Simulation summary

silanol-terminated SiO2 (α-cristobalite, (101) face) with 4.9 single ≡Si–OH sites per nm², surface O atom (bonded to Si, and to Zr of the adsorbate; 0.4 Å below the adsorbate-free surface's top heavy atom) beside the adsorbed product of the step O-H* + Zr(NEtMe)4 → O-Zr(NEtMe)3* + HNEtMe, coverage 0.61 per nm²
functional: r2SCAN+rVV10
remark: the product may have lower forms
bond length O-Si: 1.59 Å
bond length O-Zr (to the adsorbate): 2.01 Å